DFT results

| crystal | case | method | Voronoi spin population of the atom [electrons] |
|---|---|---|---|
| β-silicon carbide | vanadium-for-Si substitution, 3C polytype, charge 0, spin 1/2, about D2d symmetry, nucleus: Si with 4 C at 1.88 to 1.89 Å, 3.09 Å from the atom with the most spin, mean of 4 alike | DD-PBE0 on HSE06 geometries | 0.000 |